DFT results

(111) cleavage through a layer of interstitial B in rhodium (Rh) [Fm-3m, No. 225] (B in the uncleaved crystal, B areal density 4.0 nm⁻², i.e. 1 per 4 primitive 2D cells, uncharged cell, interlayer spacing 2.19 Å at the cut) was studied in r²SCAN (remark: r2SCAN probably overstates the clean faces' magnetism; estimated from the stress that remains), where its expansion normal to the sheet equals 0.21 Å.